Compound, Case, Theory, Remark, Distance of the departing oxygen atom from the attacked titanium atom [Å], Distance of the molecule's chlorine atom from the attacked titanium atom [Å], Separation between the incoming molecule's Cl and the transferred H [Å], Leaving O–transferred H separation [Å]
SrTiO3 in non-crystalline form, "reaction Ti-O + HCl → Ti-Cl + H-O of one molecule with one Ti-O bond, a single Ti–O bond of 1.79 Å picked for a low-lying TS, where the attacked Ti has 5 O neighbours and the leaving O has 2 Ti and 1 Sr, inclined at 106° and 157° to the bond, in the reacted structure", r2SCAN+rVV10, a learned potential made the glass; other bonds change too; the molecule falls apart with no barrier; the attacked bond doesn't fully break, 2.03, 2.49, 2.39, 0.99